Simulation summary

| Compound | Space group | Theory | Remark | Mixing energy relative to ZrRuSi and ZrWSi in the P-62m structure [meV/atom] |
|---|---|---|---|---|
| orthorhombic W2RuZr3Si3 | Amm2 | DFT-LDA | doubtful: it includes the strain energy of another functional's geometry | -26.89 |
| orthorhombic WRu2Zr3Si3 | Amm2 | DFT (PBE) | doubtful: the cell and its end members may not have kept one structure | -34.94 |